rev-vdW-DF2//r2SCAN+rVV10 predicts that the etch step (*Ge)2GeF2 + H(g) → (*Ge)GeHF2 + *Ge• (H• breaking the Ge-Ge back bond; once the site has reacted with 1 F2) on Ge(111):F (1 F per top Ge) (1.25 nm² slab model) (remark: not checked against measurements; an adsorbed atom starts beneath the surface) has a ΔE (separated reactants → product) of -1.48 eV and a reaction energy from separated reactants to product at the most favorable site found of -1.73 eV.
rev-vdW-DF2 gives CH3CHCH3(ads) → CH3CCH3(ads) + H(ads) on Al-terminated Ni2Al3(10-11) (remark: not checked against measurements) an energy of reaction with all species adsorbed separately of 0.13 eV.